Calculated properties

Janus SnSSe (P3m1) by PBE+D3(BJ) => a-axis length 3.758 Å, c-axis length 5.883 Å, mass per unit volume 5.303 g cm⁻³, mean NN distance 2.646 Å, average interlayer spacing 5.883 Å
ordered Na0.5Li0.5AuIBr2 (P1) by DFT-r2SCAN => a-axis length 6.789 Å, lattice parameter b 7.298 Å, c-axis length 7.696 Å
cubic Mn3Ga (Fm-3m), Fe atom occupying a Mn lattice site (FeMn) (next to 8 Mn), 1 of 24 replaced by DFT-PBE (remark: not the ground state) => a-axis length 5.746 Å, average distance from the impurity site to the 8 nearest atoms 2.471 Å, change in cell volume per atom -0.285 %
Y2Sc2AlN5 (R3m), C atom occupying a N lattice site (CN) (next to 3 Al and 3 Y), x_C = 20% by DFT-PBEsol => a-axis length 3.248 Å, c-axis length 39.90 Å, average distance from the impurity site to the 6 nearest atoms 2.326 Å, change in cell volume per atom 2.619 %
GeSi2 (P3m1), P substituting for Si (next to 4 Si), 1 in 36 by DFT-PBEsol => a-axis length 3.894 Å, c-axis length 9.476 Å, average distance from the impurity site to the 4 nearest atoms 2.356 Å, change in cell volume per atom -0.481 %
SnO, freestanding sheet by DFT-PBEsol => a-axis length 3.769 Å, z_max − z_min of the atomic positions 2.351 Å
CdTe (P3m1), Mg substituting for Cd, 1 in 18 by DFT-PBEsol => a-axis length 4.584 Å, c-axis length 7.514 Å, average distance from the impurity site to the 4 nearest atoms 2.789 Å, change in cell volume per atom -0.132 %
Al3GaP4 (P-43m) by DFT-PBE => a-axis length 5.506 Å
orthorhombic CrB, O atom occupying a B lattice site (OB), 1 of 12 replaced by DFT-PBEsol => a-axis length 2.879 Å, lattice parameter b 7.955 Å, c-axis length 2.880 Å, average distance from the impurity site to the 2 nearest atoms 1.871 Å, change in cell volume per atom 1.296 %
GaN by DFT-PBEsol => a-axis length 3.183 Å, c-axis length 5.185 Å, mass per unit volume 6.114 g cm⁻³, mean NN distance 1.946 Å, mean nearest-neighbour (NN) distance of gallium for a coordination number of 4 1.947 Å; vs measured: a = 3.189, c = 5.182 Å (hexagonal, 300 K), density = 6.1 g/cm³ (hexagonal, 293 K)
TaGe2 (P6222) by DFT-PBE => a-axis length 5.002 Å, c-axis length 6.811 Å, mass per unit volume 11.01 g cm⁻³, mean NN distance 2.685 Å, smallest interatomic separation 2.680 Å; vs measured: a = 4.95, c = 6.74 Å (hexagonal), density = 11.28 g/cm³ (CrSi2 type, pycnometric)
LaTaO4 (C2/c) by DFT-PBEsol => a-axis length 7.177 Å, lattice parameter b 11.38 Å, c-axis length 5.120 Å
YSc2N3 (P-3m1), C substituting for N (site 3 of 3), 5.56% C by DFT-PBE => a-axis length 3.298 Å, c-axis length 16.12 Å, average distance from the impurity site to the 6 nearest atoms 2.320 Å, change in cell volume per atom 0.642 %
ordered In0.75Ga0.25Se (P3m1), Al atom occupying a Ga lattice site (AlGa), 1 of 4 replaced by PBE+D3(BJ) => a-axis length 3.959 Å, c-axis length 16.72 Å, average distance from the impurity site to the 4 nearest atoms 2.530 Å, change in cell volume per atom 0.031 %
ordered MoS0.25Se0.75Te (P3m1), Sb atom occupying a Mo lattice site (SbMo) (next to 6 Te), 1 of 16 replaced by r2SCAN+rVV10 => a-axis length 3.408 Å, c-axis length 27.64 Å, change in cell volume per atom 2.181 %
K2NiF4 (Fmmm) by DFT-PBEsol => a-axis length 5.637 Å, lattice parameter b 5.638 Å, c-axis length 12.94 Å
Ti7CN6 (R-3m) by DFT-PBEsol => a-axis length 2.982 Å, c-axis length 51.12 Å
tetrataenite (NiFe) by DFT-PBEsol => a-axis length 2.467 Å, c-axis length 3.534 Å, mass per unit volume 8.844 g cm⁻³, mean NN distance 2.467 Å, smallest interatomic separation 2.467 Å; vs measured: a = 2.533, c = 3.582 Å (tetrataenite, tetraauricupride type, primitive tetragonal cell, Z=1); NiFe (tetrataenite, P4/mmm): density = 8.28 g/cm³
MoF3 (R-3c), Mn atom occupying a Mo lattice site (MnMo), 1 of 8 replaced by DFT-PBEsol => a-axis length 5.356 Å, c-axis length 14.23 Å, average distance from the impurity site to the 6 nearest atoms 2.093 Å, change in cell volume per atom 0.390 %
AgGaSn2O6 (R3) by DFT-PBE => a-axis length 5.485 Å, c-axis length 14.23 Å
AuAg2 (P-3m1), In atom occupying an Ag lattice site (InAg), x_In = 12.5% by DFT-PBE => a-axis length 2.940 Å, c-axis length 7.299 Å, average distance from the impurity site to the 12 nearest atoms 2.961 Å, change in cell volume per atom 2.132 %
SnSiO4 (Cmmm), N substituting for O (next to 1 Si), under +0.8% of biaxial strain in the (001) plane ({001} on the underlying tetragonal axes), 1 in 16 by DFT-PBEsol => a-axis length 6.329 Å, lattice parameter b 6.487 Å, c-axis length 2.953 Å, average distance from the dopant site to its nearest neighbor 1.791 Å, change in cell volume per atom 0.442 %
Be3ZnO4 (Amm2) by DFT-PBEsol => a-axis length 2.779 Å, lattice parameter b 6.719 Å, c-axis length 7.193 Å, mass per unit volume 3.867 g cm⁻³, mean NN distance 1.659 Å, mean nearest-neighbour (NN) distance of zinc for a coordination number of 4 1.909 Å
Sn2GeSi5 (Cm) by DFT-PBEsol => a-axis length 7.028 Å, lattice parameter b 4.058 Å, c-axis length 26.68 Å
Ca2NiH4 (Cmmm), Li atom occupying a Ca lattice site (LiCa), 1 of 8 replaced by DFT-PBEsol => a-axis length 6.795 Å, lattice parameter b 6.979 Å, c-axis length 6.896 Å, average distance from the impurity site to the 8 nearest atoms 2.439 Å, change in cell volume per atom -2.172 %
GaBSb2 (P3m1) by DFT-PBEsol => a-axis length 3.970 Å, c-axis length 6.703 Å
zinc-blende BeSe by DFT-PBE => a-axis length 5.178 Å, mass per unit volume 4.210 g cm⁻³, mean NN distance 2.242 Å, mean nearest-neighbour (NN) distance of selenium for a coordination number of 4 2.242 Å; vs measured: a = 5.13 Å (sphalerite), density = 4.32 g/cm³
ordered In0.75Ga0.25Se0.75S0.25, freestanding sheet by DFT-PBE => a-axis length 3.971 Å, lattice parameter b 6.888 Å, z_max − z_min of the atomic positions 5.404 Å
ordered MoS1.25Te0.75 (P3m1), P atom occupying a S lattice site (PS) (site 1 of 5), 1 of 20 replaced by r2SCAN+D3(BJ) => a-axis length 3.302 Å, c-axis length 25.90 Å, average distance from the impurity site to the 3 nearest atoms 2.433 Å, change in cell volume per atom -0.345 %
Ta2VC3 (C2/m), Mo atom occupying a Ta lattice site (Mo_Ta), 1 of 10 replaced by DFT-PBEsol => a-axis length 5.326 Å, lattice parameter b 9.203 Å, c-axis length 3.077 Å, average distance from the impurity site to the 6 nearest atoms 2.190 Å, change in cell volume per atom -0.447 %
InGaSeTe (P3m1), I substituting for Te (next to 3 Ga), 1 in 8 by PBE+D3(BJ) => a-axis length 4.067 Å, average distance from the impurity site to the 3 nearest atoms 2.847 Å, change in cell volume per atom 0.596 %
TaPtSe4 (P-3m1) by rev-vdW-DF2 => a-axis length 3.614 Å, c-axis length 11.77 Å